Calculations on cleavage through a sheet of As on Al sites in the (111) plane of Al (Fm-3m) (3.63 As per nm² or 1 per 4 primitive cells of the plane, neutral cell, cut between atomic planes 2.30 Å apart) with r2SCAN+rVV10 on r2SCAN geometries (remark: not checked against measurements) yield a change in rigid work of separation per As atom relative to the pure crystal of -0.55 eV, a critical stress σ$_c$ for rigid cleavage, estimated at the r²SCAN peak-stress opening of 11.2 GPa and a relative change in maximum cleavage stress with respect to the pristine crystal, estimated at the separation where the r²SCAN traction peaks of -19.7 %. Calculations on brittle cleavage along a (111) sheet of As solutes occupying Rh lattice sites in cubic Rh (#225) (4.0 As per nm² or 1 per 4 primitive cells of the plane, neutral cell, cut between atomic planes 2.19 Å apart) with r2SCAN meta-GGA (remark: not checked against measurements) yield a change in rigid work of separation per As atom relative to the pure crystal of -1.28 eV, a maximum traction under rigid separation of 28.4 GPa and a relative shift of the maximum traction from the pure-crystal value of -17.9 %. Calculations on brittle cleavage along a (100) sheet of As solutes occupying Si lattice sites in cubic Si (#227) (1.69 As per nm² or 1 per 4 primitive cells of the plane, neutral cell, cut between atomic planes 1.36 Å apart) with r2SCAN+rVV10 on r2SCAN geometries (remark: not checked against measurements) yield a change in rigid work of separation per As atom relative to the pure crystal of -2.23 eV, a critical stress σ$_c$ for rigid cleavage, estimated at the r²SCAN peak-stress opening of 31.7 GPa and a relative change in maximum cleavage stress with respect to the pristine crystal, estimated at the separation where the r²SCAN traction peaks of -6.4 %.